NaTi₅O₄ in P6₃/mmc, #194; r2SCAN+rVV10; volume per atom 11 Å³ per atom
ZnGa₂SnAs₂P₂ in C2, #5; r2SCAN+rVV10; volume per atom 22 Å³ per atom